Computed values

We ran SevenNet-0 (machine-learned potential) on SnSi5C3Ge3 (P3m1) (remark: doubtful: it relaxed to a cell whose proportions differ from the given one's by over 8%) and found that its energy of formation is 0.3 eV/atom. When Cd2SnO4 (Pbam) is calculated with GGA-PBE, the energy of formation is -1.3 eV/atom. When TaWS2Se2 (P3m1) is calculated with r2SCAN+D3(BJ), the energy of formation is -0.9 eV/atom. We ran DFT-LDA on BiNbTe4 (bismuth niobium telluride) (P-6m2) and found that its energy of formation is -0.1 eV/atom. We ran SCAN on MnFePtNi (Pmmm) (remark: doubtful: it includes the strain energy of another functional's geometry) and found that its energy of formation is -0.4 eV/atom. We ran GGA-PBEsol on YScInN3 (yttrium scandium indium nitride) (P-3m1) (P-3m1-ordered, unlike-pair fraction 33%) and found that its energy of formation is -1.2 eV/atom. We ran PBE+D3(BJ) on Na3LiI4 (sodium lithium iodide) (R-3m) and found that its energy of formation is -1.6 eV/atom. When intermetallic NbRu2 (Fd-3m) is calculated with PET-OMat-S (machine-learned potential), the energy of formation is 0.0 eV/atom. We ran GGA-PBEsol on Hf3ZrO8 (hafnium zirconium oxide) (Amm2) and found that its energy of formation is -3.6 eV/atom. When Ge2S3Te (Ima2) is calculated with GGA-PBEsol (remark: doubtful: it includes the strain energy of another functional's geometry), the energy of formation is -0.1 eV/atom. When KYCoO3 (potassium yttrium cobalt oxide) (Imm2) is calculated with r2SCAN meta-GGA (remark: doubtful: it includes the strain energy of another functional's geometry), the energy of formation is -2.2 eV/atom. We ran optB88-vdW on InBN2 (Pmm2) (remark: doubtful: it includes the strain energy of another functional's geometry) and found that its energy of formation is -0.1 eV/atom.